In the lab, Zr2Si (I4/mcm) shows a formation enthalpy of -49.8 kcal/mol (298 K). We ran DFT-r2SCAN on Zr2Si (I4/mcm) and found that its formation energy is -0.8 eV/atom.